Calculations on cubic zinc telluride (at 1 GPa) with GW (G₀W₀@PBEsol) yield a theoretical direct gap Eg,dir of 2.338 eV. In the lab, ZnTe (F-43m) at ambient pressure shows a band gap of 2.3 eV (bulk).
Calculations on TiWRuAg (space group No. 99) with MACE-MPA-0 (machine-learned potential) (remark: doubtful: it relaxed to a cell whose proportions differ from the given one's by over 8%) yield a formation enthalpy of 0.08 eV per atom.
Calculations on CuAu-ordered Ga2PAs (+2.25% biaxial strain in the (001) plane) with DFT-PBEsol yield a C33 of 105.5 GPa, a C44 of 59.78 GPa, a strain-induced change in total energy of 7.570 meV per atom, an average in-plane stress (σxx + σyy)/2 (tensile > 0) of 2.613 GPa, a Hill-averaged Poisson ratio of 0.226 and a polycrystalline P-wave velocity of 5.298 km/s.
Calculations on W3Ag (space group No. 221) with PBE+SOC yield a formation enthalpy of 0.55 eV per atom.